Calculated properties

Task: estimate the DFT-LDA result for Y6In3PN2 (No. 12) (lattice fixed to that of Sc6In3PN2).
Answer: N(E) within ~0.4 eV of EF 0.455 states/eV per atom

Task: estimate the DFT (PBEsol) result for Co4Al3GaGe4 (No. 107).
Answer: N(E) within ~0.4 eV of EF 0.469 states/eV per atom, spin polarization near the Fermi level 11.71 %, Hill-averaged shear modulus GH 71.70 GPa, modulus of elasticity (Hill average) 182.8 GPa, elastic stiffness c11 210.4 GPa and elastic stiffness c12 78.57 GPa

Q: What does revTPSS give for In2Ge2ScGaTe6 (No. 5)?
A: The N(E) within ~0.4 eV of EF is 0.310 states/eV per atom.

Task: estimate the r2SCAN+SOC result for HfZr4WN6 (No. 156).
Answer: N(E) within ~0.4 eV of EF 0.339 states/eV per atom

Q: What does DFT-LDA give for Ba3Ti2Se6 (No. 139) (remark: doubtful)?
A: The N(E) within ~0.4 eV of EF is 0.736 states/eV per atom and the maximum atom-resolved spin moment is 0.000 μB.

Task: estimate the vdW-DF3-opt2 result for SrCaRu2SiGe (P4mm).
Answer: N(E) within ~0.4 eV of EF 0.456 states/eV per atom and mixing energy relative to SrCaRu2Ge2 and SrCaRu2Si2 in the P4mm structure -4.517 meV atom⁻¹

Q: What does TASK give for Sn4Zn2SeTe5 (No. 156)?
A: The N(E) within ~0.4 eV of EF is 0.137 states/eV per atom.

Q: What does DFT (r2SCAN) give for Nb2Ni4Al3Ge3 (No. 139) (at 5 GPa)?
A: The N(E) within ~0.4 eV of EF is 0.309 states/eV per atom.

Q: What does hybrid DFT (HSE06) give for AlB3N2As2 (Cmm2)?
A: The N(E) within ~0.4 eV of EF is 0.176 states/eV per atom and the highest Gamma-point phonon wavenumber of the calculated cell is 849.9 cm-1.

Q: What does LDA (VWN) give for Mn2RuGa3 (No. 123)?
A: The N(E) within ~0.4 eV of EF is 0.822 states/eV per atom, the spin polarization near the Fermi level is -30.26 % and the maximum atom-resolved spin moment is 2.651 μB.

Task: estimate the DFT (r2SCAN) result for Fe4Co2Al3Si3 (No. 44).
Answer: N(E) within ~0.4 eV of EF 0.218 states/eV per atom, highest Gamma-point phonon wavenumber of the calculated cell 428.8 cm-1 and mixing energy relative to Co2AlSi and Fe2AlSi in the Fm-3m structure -37.84 meV atom⁻¹

Task: estimate the DFT (PBEsol) result for MnInAl (No. 47).
Answer: N(E) within ~0.4 eV of EF 0.605 states/eV per atom, Hill-averaged shear modulus GH 58.37 GPa, modulus of elasticity (Hill average) 145.5 GPa, maximum atom-resolved spin moment 1.890 μB, Poisson's ratio (Voigt–Reuss–Hill average) 0.246 and speed of sound (longitudinal, polycrystalline) 5.347 km s⁻¹

Task: estimate the v2-sregTM result for FeO2 (P42/mnm) (remark: not the ground state; doubtful).
Answer: N(E) within ~0.4 eV of EF 0.800 states/eV per atom

Task: estimate the optPBE-vdW result for Si6C4SnGe (Cm).
Answer: N(E) within ~0.4 eV of EF 0.105 states/eV per atom and mixing energy relative to Si3C2Sn and Si3C2Ge in the P3m1 structure 2.678 meV atom⁻¹

Task: estimate the DFT-LDA result for In4Ni4BiSb3 (No. 215).
Answer: N(E) within ~0.4 eV of EF 0.440 states/eV per atom

Q: What does DFT (PBEsol) give for Pd2AgGa (P4/mmm)?
A: The N(E) within ~0.4 eV of EF is 0.293 states/eV per atom and the highest Gamma-point phonon wavenumber of the calculated cell is 227.9 cm-1.